First-principles data

Q: What does BLYP give for the (001) surface of MgPd2Ag6 (C2/m) (18.0 Å film) (remark: doubtful)?
A: The electronic density of states near the Fermi level (within about 0.2 eV) is 0.249 states/eV per atom.

Task: estimate the HSEsol result for body-centered cubic V.
Answer: electronic density of states near the Fermi level (within about 0.4 eV) 1.281 states/eV per atom

Task: estimate the hybrid DFT (HSE06) result for the (101) surface of YAu4Sn (P4/mmm) (13.5 Å film).
Answer: work function φ 4.47 eV

Q: What does r2SCAN+D3(BJ) give for a neutral missing Mg atom (VMg) in KMgCuS2 (P2/c, no. 13) (40-atom supercell, elemental reference states) (remark: doubtful: it includes the strain energy of another functional's geometry)?
A: The ΔE_f is 4.87 eV.

Q: What does TM give for neutral antisite Al on the Y sublattice (AlY) in YAlO3 (R-3c, no. 167) (40-atom supercell, elemental reference states) (remark: doubtful: it includes the strain energy of another functional's geometry)?
A: The ΔE_f is 3.61 eV.

Q: What does DFT (LDA) give for a (110) slab of Co3Ni2Si5 (P4/mmm, no. 123) (5.9 Å thin film) (remark: doubtful: it includes the strain energy of another functional's geometry)?
A: The γ_surf is 1.11 J/m².

Q: What does hybrid DFT (HSE06) give for ScAsO3 (R3m)?
A: The calculated widest DOS gap near the Fermi level E_F is 5.657 eV and the calculated electronic gap between occupied and empty levels is 5.657 eV.

Task: estimate the r2SCAN+D3(BJ) result for the (100) surface of Y4CS3 (I4/mmm) (10.8 Å film).
Answer: work function φ 2.22 eV

Task: estimate the r2SCAN+SOC result for Ti3SnC (C2/m, no. 12).
Answer: electronic density of states near the Fermi level (within about 0.4 eV) 0.933 states/eV per atom

Q: What does HISS give for a (010) slab of SrCa2In2Ge (Cmcm, no. 63) (17.5 Å thin film)?
A: The work function φ is 2.78 eV.

Q: What does hybrid DFT (HSE06) give for a (001) slab of IrAsTe (P2_13, no. 198) (15.4 Å thin film)?
A: The calculated band gap is 0.89 eV.

Task: estimate the HISS+SOC result for a (010) slab of PtPdTe2Se2 (Pc, no. 7) (6.5 Å thin film).
Answer: ionization potential (IP) 5.84 eV

Q: What does vdW-DF3-opt1 give for a (001) slab of SrPtH4 (Immm, no. 71) (10.5 Å thin film)?
A: The γ_surf is 0.38 J/m².

Q: What does hybrid DFT (HSE06) give for a (001) slab of TiNiAl2 (Cmcm, no. 63) (9.4 Å thin film)?
A: The calculated band gap is 0.00 eV.

Q: What does hybrid DFT (HSE06) give for a (110) slab of V3Cr2Ru (P4/mmm, no. 123) (8.2 Å thin film) (remark: doubtful: it includes the strain energy of another functional's geometry)?
A: The γ_surf is 3.44 J/m².

Q: What does r2SCAN+SOC give for a (010) slab of HfTi3Ga2 (Pmc2_1, no. 26) (8.3 Å thin film) (remark: doubtful: it includes the strain energy of another functional's geometry)?
A: The γ_surf is 2.21 J/m².

Task: estimate the DFT (LDA) result for a neutral Zn-on-Zr antisite in ZrZn3 (P63/mmc) (24-atom cell).
Answer: electronic density of states near the Fermi level (within about 0.4 eV) 0.465 states/eV per atom

Task: estimate the DFT (r2SCAN) result for neutral interstitial O (O_i) in Cs2LiCrI6 (P-3m1, no. 164) (30-atom host supercell).
Answer: calculated widest DOS gap near the Fermi level E_F 1.218 eV and calculated electronic gap between occupied and empty levels 1.218 eV

Q: What does DFT (r2SCAN) give for a (0001) slab of Ta2Co3Au2 (R-3m, no. 166) (13.3 Å thin film) (remark: doubtful: the reference from which the result counts may be unsound)?
A: The γ_surf is 0.96 J/m².

Task: estimate the hybrid DFT (HSE06) result for Ta replacing Nb (TaNb) in Zr5NbCN5 (P4/mmm, no. 123) (1 in every 4 substituted).
Answer: electronic density of states near the Fermi level (within about 0.4 eV) 0.225 states/eV per atom

Task: estimate the SG4 result for W replacing Hf (WHf) (8-fold site) in Hf5Ge3 (P6_3/mcm, no. 193) (1 in every 20 substituted) (remark: doubtful: it includes the strain energy of another functional's geometry).
Answer: energy of substitution 0.98 eV

Task: estimate the DFT (r2SCAN) result for neutral antisite Ni on the Pt sublattice (NiPt) (site 1 of 3) in Pt5NiCu6 (Immm, no. 71) (36-atom host supercell).
Answer: electronic density of states near the Fermi level (within about 0.4 eV) 1.168 states/eV per atom

Q: What does HISS give for Pt replacing Ru (PtRu) (5-fold site) in LaRu2Sb2 (Cmme, no. 67) (1 in every 12 substituted)?
A: The electronic density of states near the Fermi level (within about 0.4 eV) is 0.383 states/eV per atom.

Task: estimate the SevenNet-l3i5 (machine-learned potential) result for Sr2CaZn9 (C2/m, no. 12).
Answer: formation energy per atom -0.21 eV atom⁻¹